Computed values

At the r2SCAN+rVV10 on r2SCAN geometries level, an extra Ru atom in amorphous Zr2Al2O7 (charge +4, Fermi level at mid-gap, mean over cells' lowest sites) (remark: not checked against measurements; a learned potential made the glass) shows an E_sol (ref. bulk Ru) of 3.89 eV and an E_sol vs. isolated Ru atom of -2.78 eV. According to PBE0-D3(BJ)//ωB97X-D3(BJ), the gas-phase electron-impact dissociative ionization e + Ru(OH)₃ → Ru(OH)₂⁺ + OH + 2e (remark: not checked against measurements; a ground state's spin is unsure) has a minimum energy thermochemically required for the reaction at 0 K of 11.58 eV. At the transition-state theory on r2SCAN+rVV10 level, the reaction Ru(tmm)(CO)3 → Ru(tmm)(CO)2* + CO* (Ru(tmm)(CO)3 = tricarbonyl(trimethylenemethane)ruthenium) at a full inhibitor layer of aniline (bound by aniline → C6H6N* + ½ H2; 4.5 per nm²) on clean TiN (100) facet (A = 1.78 nm², P = 10 Pa) (remark: not checked against measurements; from a constrained structure, not a true saddle; its electronic state is in doubt; the final products' energy is unknown; the inhibitors move aside, over an unknown barrier; with estimated vibrations) shows a log10 of the site-normalized net reaction rate in s⁻¹ at 150 °C, with competing channels neglected of -52.2, a log10 of the site-normalized net reaction rate in s⁻¹ at 250 °C, with competing channels neglected of -42.7 and a log10 of the site-normalized net reaction rate in s⁻¹ at 350 °C, with competing channels neglected of -36.2. At the scalar-relativistic CCSD(T) level, the Fe + As system (two neutral atoms in free space) (lowest unrestricted SCF solution located) (remark: unlike r2SCAN's) shows a net number of unpaired electrons at 1.8 Å of 1. At the transition-state theory on r2SCAN+rVV10 (no better than guessing on published processes) level, the initial uptake of HfCl4 after the inhibitor trichloro(propyl)silane (100 Pa; a layer with a one-molecule gap in each cell wherever it stays) on clean (111) surface of copper in comparison with amorphous SiO₂ bearing 4.1 OH per square nanometer (precursor pressure of 10 Pa) (remark: this method missed its lab check on sticking probabilities; first steps on ideal surfaces, not a film's selectivity; one patch of a glass that a learned potential made; the slab has a lower form; this approach missed its lab check on selectivity; uptake on Cu(111) is rough) shows a lg of the substrate-to-substrate uptake rate ratio, Cu(111) divided by SiO₂, T = 150 °C of 0.0. At the r2SCAN meta-GGA level, oxygen vacancy in W(110)/a-Al₂O₃/W(110) stack (1.3 Å from the terminating plane of the electrode at interface 2, local bonding 1 Al + 3 W, density per area 8.8×10¹³ cm⁻²) (remark: one site in one model; only its sign was checked against measurements) shows a ΔSBH for electrons (positive = increase in effective work function) of -0.06 eV. According to DFT (PBEsol), a nitrogen interstitial defect in Ru2 Si1 (space group #62) (remark: not checked against measurements) has a relative formation energy of N (most stable site = 0) under extreme Ru-rich conditions, at which a native defect forms at no energy cost of 0.00 eV, a relative formation energy of N (most stable site = 0) under extreme Si-rich conditions, at which a native defect forms at no energy cost of 0.00 eV and a formation energy relative to the most stable N site, at the midpoint of the chemical potential range of 0.00 eV. According to B2GP-PLYP-D3(BJ)//ωB97X-D3(BJ), the removal of one bromine atom from an isolated SOBr molecule to leave SO (remark: not checked against measurements) has a BDE(0 K) of 1.70 eV.